Calculated properties

According to DFT-PBEsol, the (100) surface of double perovskite Sr2FeMoO6 (#87) (11.0 Å thin film) has an E_surf of 1.05 J/m².
According to DFT (r2SCAN), neutral interstitial K (K_i) in KNiIrCl6 (#149) (27-atom supercell, referenced to the pure elements) has a formation energy E_f of -1.14 eV.